{"compound": "A-type La2O3", "system": "(O_i + Zr_La) complex, charge 0, spin 1/2, about Cs symmetry, nucleus: La with 7 O at 2.33 to 2.91 Å, 5.29 Å from the atom with the most spin", "method": "HSE", "remark": "this charge is never the stable one; the isotropic part lacks core polarization", "eigenvalue of the ¹³⁹La hyperfine interaction tensor with the smallest absolute value [MHz]": -4.86, "¹³⁹La A-tensor principal component (intermediate in magnitude) [MHz]": -6.05, "largest-magnitude principal value of the ¹³⁹La hyperfine tensor [MHz]": -6.24}